First-principles data

GW (G0W0@HSE06) run on CdI2-type hafnium disulfide, +3% uniaxial strain along [1-100], other dimensions held finished: calculated min. direct gap = 3.111 eV
r2SCAN run on ordered Cd2BeS0.5Te2.5 [P3m1] finished: hole effective mass (harmonic mean over directions) = 0.303 m0
MS-B86bl run on VSSe [P3m1] finished: magnetization M = 0.32 μB/atom
PBEsol run on ordered Cs0.4Li0.6I [C2/m], at 6 GPa finished: mean atomic volume = 29.0 A^3/atom
r2SCAN+SOC run on BaMgAuGa2 [Imm2] finished: DOS within ~0.2 eV of EF = 0.443 states/eV per atom
HSE06 run on ordered BeZn1.5Cd0.5Se1.5S0.5Te [P1] finished: bulk elastic modulus = 60 GPa
LDA run on LiMgIrSn [F-43m] finished: calculated energy band gap = 0.00 eV
HSE06 run on NbVW [P3m1] finished: calculated energy band gap = 0.00 eV